{"compound": "MgO", "space_group": "#225", "system": "Ga_Mg-V_Mg complex, charge +1, spin 1, about C2v symmetry, nucleus: Mg with 6 O at 2.01 to 2.23 Å, 2.23 Å from the atom with the most spin, mean of 2 alike", "method": "PBEsol on HSE06 geometries", "²⁵Mg nuclear quadrupole coupling constant [MHz]": 2.84, "Voronoi spin population of the atom [electrons]": 0.006}